First-principles data

| crystal | case | theory | number of Ga lattice sites left unoccupied | number of In lattice sites left unoccupied | number of O lattice sites left unoccupied | number of Zn lattice sites left unoccupied | number of surviving interstitials, off-site atoms and antisites | N_repl (same-species replacements) |
|---|---|---|---|---|---|---|---|---|
| InGaZnO4 | recoiling O atom, layered, Ga/Zn-ordered structure, axes b < a < c, bonded to 1 Ga and 3 In, 182-atom cell at 0 K, kicked along [-1 0.76 0.51], 20° from pointing at a bonded neighbour, on a line that passes 0.8 Å from the In atom 2.1 Å ahead, one trajectory after a recoil of 29.7 eV | r2SCAN molecular dynamics | 0.00 | 0.00 | 1 | 0.00 | 2 | 1 |